When CsPbF2I [Pmmm] is calculated with PBE+D3(BJ), the mean electron mass is 0.48 electron masses.